{"compound": "PdPt₃", "space_group": "No. 221", "method": "DFT-PBE", "elastic constant C44 [GPa]": 75.42, "Poisson's ratio (Hill average)": 0.381, "longitudinal speed of sound in a polycrystal [km/s]": 4.092, "transverse speed of sound in a polycrystal [km/s]": 1.794, "elastic Debye temperature [K]": 241.9}